Computed values

Within ωB97X-D3(BJ), gaseous AlClBr⁺ (singlet, cation of: bromochloroaluminium) is found to have a stockholder (Hirshfeld) charge on Al of 0.90 e, a stockholder (Hirshfeld) charge on Cl of 0.01 e and a stockholder (Hirshfeld) charge on Br of 0.10 e.
Within ωB97X-D3(BJ), gaseous AlMe2(StBu)⁻ (doublet, anion of: (tert-butanethiolato)dimethylaluminium) is found to have a stockholder (Hirshfeld) charge on Al of 0.11 e, a Hirshfeld partial charge on each Me ligand of -0.34 e, a Hirshfeld charge on the tert-butanethiolato ligand of -0.44 e, a Hirshfeld spin population ρ_spin(Al) of 0.69, a Hirshfeld spin population per CH3 ligand of 0.07 and a Hirshfeld spin population on the tert-butanethiolato ligand of 0.15.